DFT results

formula; symmetry; case; theory; remark; result
TaCu; P2_1/m, #11; -; DFT (r2SCAN); -; "D(E) averaged from about 0.2 eV below to about 0.2 eV above EF 0.639 states/eV per atom; mean Fermi speed 3.911 10⁵ m/s; modulus of rigidity (Hill average) 53.97 GPa; polycrystalline Young's modulus (Hill) 147.7 GPa; Poisson's ratio (Voigt–Reuss–Hill average) 0.368; polycrystalline longitudinal elastic wave velocity vl 4.341 km s⁻¹"
CaHgGa6; P4/mmm, #123; external pressure of 5 GPa; hybrid DFT (HSE06); -; calculated band gap Eg 0.00 eV
Zr4FeNi; I422, #97; -; DFT (PBEsol); -; formation energy -0.25 eV/atom
Li7Ni3; C2/m; -; DFT (r2SCAN); -; "density 2.902 g cm⁻³; average distance from each atom to its closest neighbor 2.449 angstrom; a-axis lattice constant 12.03 angstrom; b lattice parameter 4.359 angstrom; unit-cell parameter c 5.119 angstrom; β angle of the conventional unit cell 106.7 degrees"
Sc2VPO8; I-4m2, #119; external pressure of 6 GPa; AM05; -; directionally averaged hole effective mass (harmonic mean) 4.059 m_0
Nb4ReMo; Cmmm, #65; external pressure of 3 GPa; PET-OMat-S (machine-learned potential); -; average volume per atom 17.0 A^3/atom
CaAg2S2; I4_1/amd, #141; -; hybrid DFT (HSE06); -; formation energy -0.96 eV/atom
VGe2; P6222; +2.4% biaxial strain in the (11-20) plane; DFT (r2SCAN); -; "D(E) averaged from about 0.2 eV below to about 0.2 eV above EF 0.622 states/eV per atom; energy difference ΔE with respect to the unstrained lattice 17.16 meV/atom; ⟨σ∥⟩ (tension positive) 7.706 GPa"
InAlB2P4; P3m1, #156; -4.5% equibiaxial strain in (0001); hybrid DFT (HSE06); -; D(E) averaged from about 0.2 eV below to about 0.2 eV above EF 0.164 states/eV per atom
C4F6; R-3m, #166; under biaxial strain of +3% in the (0001) plane, other dimensions fixed; r²SCAN+D3(BJ); -; minimum optical phonon frequency ω_min at the Γ point (imaginary modes negative) -38.82 cm-1
Fe7Co2Al3; Immm, #71; Immm ordering, 33% unlike pairs; DFT (PBEsol); -; "density 7.269 g cm⁻³; average distance from each atom to its closest neighbor 2.426 angstrom; a-axis lattice constant 3.996 angstrom; b lattice parameter 5.634 angstrom; unit-cell parameter c 11.97 angstrom"
AuNCO; R-3, #148; -; r²SCAN+D3(BJ); doubtful; effective mass of electrons 1.46 m_0
FePd8; I4/mmm, #139; -; EAM (force field); without LO-TO splitting; highest-frequency Γ mode without LO–TO splitting 202 cm-1
In7NP6; R3m, #160; -; DFT (r2SCAN); -; formation energy -0.25 eV/atom
Hf4TiPt3; Cmmm, #65; cell parameters taken from Ta4TiPt3; GAM; -; D(E) averaged from about 0.2 eV below to about 0.2 eV above EF 0.880 states/eV per atom
Sn5Pb4Si3; P3m1, #156; -1.5% equibiaxial strain in (11-20); hybrid DFT (HSE06); -; calculated band gap Eg 0.00 eV